[r2SCAN meta-GGA] IrNi3 in P4/mmm: lattice parameter a = 2.589 angstrom, unit-cell parameter c = 6.967 angstrom
[DFT (PBEsol)] NbNaK2Se4, (100) thin film, about 12 Å thick (on the ordered crystal's own axes): lattice parameter a = 7.275 angstrom, b = 7.968 angstrom, avg. NN distance r_NN = 2.686 angstrom, vertical height h between the lowest and highest atoms = 10.60 angstrom
[r2SCAN meta-GGA] tetragonal Al3CuCo2 in P4/mmm, no. 123, Cd_Cu defect, 1 in 4: lattice parameter a = 2.838 angstrom, unit-cell parameter c = 9.092 angstrom, average distance from the dopant site to its 14 nearest neighbors = 2.791 angstrom, volume change per atom = 3.626 %
[r2SCAN meta-GGA] PtSnHfSe6, Pb_Sn defect in a sheet, 1 in 4: lattice parameter a = 6.523 angstrom, vertical height h between the lowest and highest atoms = 3.043 angstrom, average distance from the dopant site to its 6 nearest neighbors = 2.808 angstrom, relative change in area per atom = 0.771 %
[r2SCAN meta-GGA] orthorhombic ZnSr2Sb2 in Cmc2_1, no. 36, Al_Zn defect, 1 in 6: lattice parameter a = 4.719 angstrom, b = 17.41 angstrom, unit-cell parameter c = 7.909 angstrom, average distance from the dopant site to its 4 nearest neighbors = 2.794 angstrom, volume change per atom = 0.414 %
[r2SCAN meta-GGA] hexagonal Pt2B in P6_3/mmc, no. 194, Ta_Pt defect, 1 in 16: lattice parameter a = 2.973 angstrom, unit-cell parameter c = 10.17 angstrom, average distance from the dopant site to its 3 nearest neighbors = 2.479 angstrom, volume change per atom = 1.425 %
[r2SCAN meta-GGA] Sc3Cu4Ge4 in Immm, Li substituting for Cu, 25% Li: lattice parameter a = 4.015 angstrom, b = 6.526 angstrom, unit-cell parameter c = 13.35 angstrom, average distance from the dopant site to its 5 nearest neighbors = 2.474 angstrom, volume change per atom = 1.049 %
[r2SCAN meta-GGA] tetragonal SnCu4Ba2Ge3 in P-4m2, no. 115: lattice parameter a = 4.426 angstrom, unit-cell parameter c = 10.61 angstrom
[r2SCAN meta-GGA] HfSnS4 in Imma, In substituting for Hf, 1 in 4: lattice parameter a = 7.364 angstrom, b = 7.271 angstrom, unit-cell parameter c = 10.57 angstrom, average distance from the dopant site to its 6 nearest neighbors = 2.629 angstrom, volume change per atom = 0.467 %
[r2SCAN+D3(BJ)] rhombohedral BiSbTe3 in R3m, no. 160, Pb_Bi defect, 25% Pb: lattice parameter a = 4.314 angstrom, unit-cell parameter c = 31.06 angstrom, average distance from the dopant site to its 6 nearest neighbors = 3.188 angstrom, volume change per atom = -1.300 %
[r2SCAN meta-GGA] orthorhombic V3SrO7 in Pmmn, no. 59, In_V defect (10-fold site), 1 in 12: lattice parameter a = 5.326 angstrom, b = 10.58 angstrom, unit-cell parameter c = 5.113 angstrom, average distance from the impurity site to its closest neighbour = 1.977 angstrom, volume change per atom = -3.637 %
[r2SCAN meta-GGA] rhombohedral PtLa2Se in R-3m, no. 166: lattice parameter a = 4.216 angstrom, unit-cell parameter c = 22.34 angstrom
[HSE06 hybrid DFT] LaFeF6 in Fm-3m: lattice parameter a = 8.533 angstrom, ρ = 3.301 g/cm³, avg. NN distance r_NN = 1.985 angstrom, shortest interatomic distance d_min = 1.936 angstrom
[DFT (PBEsol)] cubic CuCo7 in Fm-3m, no. 225: lattice parameter a = 6.955 angstrom
[DFT (PBEsol)] MoCo5PtAl in Amm2: lattice parameter a = 4.062 angstrom, b = 5.248 angstrom, unit-cell parameter c = 8.796 angstrom
[r2SCAN meta-GGA] triclinic HgCd5Te6 in P1, no. 1, Bi_Cd defect (site 4 of 5), 1 in 10: lattice parameter a = 4.697 angstrom, b = 8.099 angstrom, unit-cell parameter c = 12.34 angstrom, average distance from the dopant site to its 4 nearest neighbors = 3.055 angstrom, volume change per atom = 3.171 %